When a surface Hf atom (bonded to 6 O, and to O of the adsorbate; 1.6 Å below the adsorbate-free surface's top heavy atom) beside intact adsorbed SiMe3(OEt) on OH-terminated m-HfO₂(1̄11) (terminal OH: 2.3 nm⁻², bridging OH: 2.3 nm⁻²) (surface concentration Γ = 0.76 nm⁻²) is calculated with PBEsol ΔSCF on r²SCAN+rVV10 geometries (remark: its lab check passed, but had no case like this; less sure for a transition metal in a compound), the ΔBE(Hf 4f7/2) vs. the substrate peak is 0.30 eV.